Computed values

ωB97M-V/C-PCM//B3LYP-D4 gives the aqueous cleavage of the Si-C bond of SiF3-CH=CH2 (a cluster model of a low-k film, as made or after a plasma) by HF2⁻ (3 further explicit waters, etchant at 1 mol/L, associative path) (remark: this method missed its lab check) a complexation free energy at 25 °C (reactant complex minus separated reactants) of 34.1 kJ/mol, a relative Gibbs energy of intermediate 1 (adduct, 25 °C, separated reactants = 0) of -2.7 kJ/mol, a relative Gibbs energy of TS2 (Si-F formation and H transfer, 25 °C, separated reactants = 0) of 24.6 kJ/mol, a Gibbs free energy change from the separated reactants to the second intermediate, an adduct, at 25 °C of 22.5 kJ/mol, a G_rel(TS3) referenced to separated reactants, Si-C bond cleavage plus H transfer, 25 °C of 83.0 kJ/mol and a product-complex free energy at 25 °C, referenced to the free reactants of -129.2 kJ/mol.

PBEsol on r2SCAN geometries gives Pt migration by the vacancy mechanism in CuAl2 (I4/mcm) (starting from Pt on Al's site and a vacancy of Al, whose lowest pair has Pt moved to Cu's site, rich limits set by the pure elements or spontaneous vacancies, ignoring other compounds) (remark: the same calculation in r2SCAN missed its lab check; diffusion in real samples may be far faster) an activation energy of diffusion with equilibrium vacancies, Cu-rich of 1.85 eV and an activation energy of diffusion with equilibrium vacancies, Al-rich of 2.11 eV.

r2SCAN+rVV10 predicts that a gain peak (mostly the antisymmetric deformation of CH3 bonded to C) in the infrared difference spectrum (after less before, reacting groups only, field normal to the surface, 20 cm-1 line width) of the step O-H* + ZnEt2 → O-ZnEt* + C2H6 on a-InGaZnO4 (6.9 OH/nm²) (1.2 nm² surface cell) (remark: such values missed their lab check in r2SCAN+rVV10; one small patch, and a learned potential made the glass; noisy force constants; the product may have lower forms) has a harmonic frequency of 1483 cm^-1.

PBEsol on r2SCAN geometries predicts that La diffusing by the vacancy mechanism in ZrB2 (P6/mmm, no. 191) (at a Zr lattice site with a paired Zr vacancy, rich limits bounded by the pure elements or by spontaneously forming vacancies, no competing compounds included) (remark: the same calculation in r2SCAN missed its lab check; may not be converged with the cell's size; diffusion in real samples may be far faster) has an activation energy of diffusion with equilibrium vacancies, Zr-rich of 11.64 eV and an activation energy of diffusion with equilibrium vacancies, B-rich of 8.40 eV.

HSE06 predicts that a complex of Mg at a substitutional site and a single vacancy in C (Fd-3m, no. 227) (charge +1, spin 3/2, about C2h symmetry, nucleus: C with 4 C at 1.54 to 1.56 Å, 4.46 Å from the atom with the most spin, mean of 8 alike) (remark: a state with opposed spins is lower; the ground state is unsure) has a carbon-13 contact hyperfine coupling of 5.40 MHz, an axial component b of the carbon-13 hyperfine tensor (A∥ = a + 2b) of 0.89 MHz, a ∫(ρ↑ − ρ↓) dV over the atom's Voronoi cell of 0.018 electrons, an atomic s spin population ρs (PAW sphere) of 0.003 electrons and a p contribution to the site's PAW-sphere spin magnetisation of 0.011 electrons.

RPBE gives Ge segregant at the coincidence interface between Rh(111) and β-Si3N4(0001) (areal solute density 1/1.56 nm⁻², commensurate 25:3 surface cells, θ = 30°, ε(Si3N4) = 2%, 2%) (remark: the same calculation in r2SCAN missed its lab check; an idealized interface, with no sites tried inside the Si3N4; the fracture surfaces are metastable; includes a transfer of charge that parted faces wouldn't have) a Δ(2γ_int) per solute atom in the Rice-Wang model, solute on the Si3N4 fracture surface (negative = embrittling) of 1.53 eV.

LAK on r2SCAN geometries predicts that an O atom (neighbours Ga at 1.93 Å (which has 4 O), Ga at 1.96 Å (3 O), Ga at 2.05 Å (4 O), In at 2.31 Å (5 O); 3.44 Å from the defect) at an O vacancy holding one H (charge 0; as H on metal; the missing O was bonded to 2 In and 2 Ga; nearest metals Ga at 1.7 Å, Ga at 2.3 Å, In at 2.4 Å, In at 2.6 Å and Ga at 3.6 Å) in indium gallium oxide (amorphous, 1 In per 2 Ga) (remark: not checked against measurements; a learned potential made the glass; it may ionize in a larger cell; this form is never the stable one in HSE06) has a Fermi contact coupling A_iso of ¹⁷O of -88.0 MHz, a smallest-magnitude principal value of the ¹⁷O hyperfine tensor of -79.0 MHz, an intermediate-magnitude principal component of the oxygen-17 hyperfine interaction of -80.0 MHz and a principal ¹⁷O HFCC (largest in magnitude) of -107 MHz.

RPBE gives SiC (F-43m) (in compression along [111], other stresses relaxed) (remark: not checked against measurements) a compressive σ_ideal (Cauchy stress, first peak) of 115.8 GPa and a nominal compressive strain at the stress maximum of 24 %.

r2SCAN+rVV10 gives the ligand transfer O* + PCl3 → O-PCl2* + Cl*, which hands Cl to a top Y atom (originally bonded to 5 O) on clean bixbyite Y2O3(111) (1.94 nm² supercell) (remark: not checked against measurements; the ligand ends on another atom) a reaction energy with the separated reactants as the zero of energy of -3.71 eV and a best-site reaction energy, ΔEr, with the separated reactants as the zero of energy of -4.17 eV.

rev-vdW-DF2 predicts that the band of the N-H stretch of hydrogen-bonded NH2 bonded to Si (the higher in wavenumber of 2 such; one mode per cell) at the reacting site after the step N-Hf(NH2)(NMe2)2* + NH3 → N-Hf(NH2)2(NMe2)* + HNMe2 (earlier: Hf(NMe2)4 binds at N-H and loses NMe2 as HNMe2, then NH3 replaces the grafted group's NMe2 with NH2, releasing HNMe2) on (0001) face of beta-Si3N4 carrying 6.0 NH2 sites and 6.0 NH sites per nm² (1.5 nm² surface cell) (remark: such values missed their lab check in r2SCAN+rVV10; the product may have lower forms) has a harmonic frequency of 3444 cm^-1.

binary-encounter-Bethe (BEB) theory on Hartree-Fock orbitals with an ωB97M-V threshold predicts that gaseous BClI2 (name: chlorodiiodoborane) (remark: this method missed its lab check) has a peak electron-impact TICS of 14.6 Å².

PBEsol gives aluminum- and chlorine-doped Hf0.5Zr0.5O2 in the nonpolar Pbcn o-phase (6.25% of cation sites and 3.12% of anion sites, respectively) (cell and ions relaxed to zero stress, single Hf15Zr15Al2O62Cl2 SQS cell) (remark: not checked against measurements) a calculated electronic band gap (counting any defect levels) of 4.4 eV.

r2SCAN predicts that a vacancy of Cd in zinc-blende CdTe (F-43m) (net spin 1 μB at charge -1 and 0 μB at charge -2) (remark: one charge is never the lowest (negative U); from an extrapolated curve; such barriers missed their lab check, and real ones can be far lower) has a classical hole-capture energy barrier from the crossing of the configuration-coordinate curves, initial charge -2 of 0.32 eV.

harmonic transition-state theory on rev-vdW-DF2 gives the reaction SiH3Cl* → SiH2Cl* + H* on Co/Si-terminated CoSi(100) precovered with 1.9 (Cp) per nm² (1.56 nm² cell) (remark: this method missed its lab check on clean surfaces' barriers; it may split as it lands) a log10 kf(200 °C) in s⁻¹ of 9.0, a log10 kf(300 °C) in s⁻¹ of 9.8 and a log10 kf(400 °C) in s⁻¹ of 10.4.

LAK with a full core hole on r2SCAN geometries predicts that an O atom (of a hydroxyl; neighbours Ga at 1.98 Å (which has 5 O), In at 2.03 Å (4 O); H at 0.990 Å; 0.99 Å from the defect) at interstitial H (charge +1; as a hydroxyl; nearest metals In at 2.4 Å, Ga at 2.4 Å, Ga at 2.5 Å, In at 2.6 Å and In at 3.8 Å) in indium gallium oxide (amorphous, 1 In per 1 Ga) (1 eV broadening applied, energy calibrant: measured ZnO peak) (remark: not checked against measurements; a learned potential made the glass) has an O K-edge XAS peak cross-section (1st of 3 peaks) of 1.12 Mb, an O K-edge absorption cross section at the 2nd of 3 peaks of 0.59 Mb and a σ_abs at the 3rd of 3 O K-edge peaks of 0.73 Mb.

RPBE on r2SCAN+rVV10 geometries predicts that a T-phase (P4mm) BaTiO3 (001) layer between two grounded Pt (001) contacts (17 cation planes thick, ending in TiO2, fcc Pt strained to fit the film, abrupt single-domain model, with Hf in place of all the outermost cations at its top interface, polarized toward the top interface, reached by spontaneous reversal from the opposite polarity) (remark: not checked against measurements) has an internal electric field along the film normal (positive along the polarization) of 0.3 MV/cm.

r2SCAN ΔSCF gives Ta on Zr's site next to a vacancy of O in monoclinic ZrO2 (P21/c) (charge -1, on the O site with 4 Zr at 2.15 to 2.27 Å, atom: Ta with 6 O at 2.01 to 2.22 Å, part of the defect) (remark: such values missed their lab check, which had only other elements; the frozen core may make Ta's shifts 10 to 20% too large) a Ta 4f core-level binding energy shift relative to substitutional Ta on the Zr site in charge state +1 of -3.15 eV, a Ta 4f BE shift due to initial-state effects, relative to the Ta-on-Zr defect at q = +1 of -2.25 eV and a final-state contribution to the Ta 4f core-level shift relative to Ta on the Zr site in charge state +1 of -0.90 eV.

a mean-field microkinetic model on rev-vdW-DF2 (worse than guessing on published processes) gives TiSi2 by thermal atomic layer deposition, TiF4, SiH4, H2 (ABC sequence), on Si-terminated C49-TiSi2(021) (axes a < c < b) (doses: 10 Pa for 2 s then 100 Pa for 10 s then 100 Pa for 10 s, with 5 s purges) (remark: this model missed its lab check; some by-products' volatility is assumed; no growth of TiSi2; that may be false, as this functional puts deposition too far uphill) a net Si GPC at 100 °C of 0.00 atoms/nm² and a net Ti GPC at 100 °C of 0.00 atoms/nm².

HISS predicts that N_O near the a-Al2O3/a-InGaZn4O7 interface (a-Al2O3 side, 2.3 Å from interface 1, site with 4 Al nearest neighbors) (remark: one site in one model; a metastable level in HSE06; the same calculation in HSE06 missed its lab check) has a thermodynamic charge-state transition energy (+1/0) measured from the valence band top of amorphous InGaZn4O7 of 2.15 eV.

HSE06 on r2SCAN+rVV10 geometries gives HfO2 in the orthorhombic Pbcn structure with 3.12% Be on the cation sublattice and 1.56% charge-compensating vacancies on the O sublattice (in-plane lattice fixed to the polar phase's (001) plane at -2% biaxial strain, most stable orientation of this phase, one Hf31BeO63 special quasirandom structure) (remark: not checked against measurements) a total energy relative to the ferroelectric orthorhombic (Pca2_1) film of -41.4 meV per formula unit.

HSE06 gives a complex of Zr incorporated on the Al sublattice and a N monovacancy in AlN (charge +1, spin 1/2, about Cs symmetry, nucleus: Al with 4 N at 1.88 to 1.96 Å, 4.75 Å from the atom with the most spin) (remark: the isotropic part lacks core polarization) a principal ²⁷Al hyperfine coupling of smallest magnitude of 6.30 MHz, an aluminum-27 A-tensor principal value ranked second by magnitude of 6.38 MHz and a largest-magnitude principal value of the ²⁷Al hyperfine tensor of 9.18 MHz.

r2SCAN+rVV10//rev-vdW-DF2 gives adsorbed SiH3Cl → adsorbed SiH3 + adsorbed Cl on Ni/Si-terminated NiSi(111) bearing 1.9 acac ligands per nm² (1.54 nm² cell, acac: acetylacetonate) (remark: the same calculation in rev-vdW-DF2 missed its lab check on clean surfaces' barriers; getting through the layer probably has a higher barrier) an energy barrier for the surface reaction from the adsorbed initial state of 0.08 eV, an Ea of the reverse step, with the products adsorbed apart as the reference of 1.36 eV and a transition-state energy relative to the gas-phase reactant of -0.42 eV.

HSE06 on r2SCAN geometries predicts that an O atom (neighbours Zn at 1.91 Å (which has 3 O), In at 2.14 Å (6 O), In at 2.20 Å (6 O); 2.99 Å from the defect) at an O vacancy holding one H (charge 0; as H on metal; the missing O was bonded to 1 In, 1 Ga and 1 Zn; nearest metals Zn at 1.7 Å, Ga at 1.8 Å, In at 2.3 Å, Zn at 3.4 Å and Zn at 3.5 Å) in a-In–Ga–Zn–O with cation ratio In:Ga:Zn = 5:1:6 (remark: a learned potential made the glass; it may ionize in a larger cell; this form is never the stable one in HSE06) has a s contribution to the local spin moment in the PAW sphere of 0.006 electrons and a p spin population ρp inside the atom's PAW sphere of 0.059 electrons.

rev-vdW-DF2 predicts that a NH2 adlayer on the Al/Cu-terminated (001) surface of η2-CuAl (axis setting b < c < a) (supercell area of 1.23 nm²) (remark: the surface itself rearranges; at best metastable in rev-vdW-DF2; may be far too high, as forms that rebuild the surface were set aside) has an electron work function at a surface coverage of 9.7 nm⁻² of 2.55 eV and a Bader net charge per adsorbed species (mean) at 9.7/nm² of -0.82 e.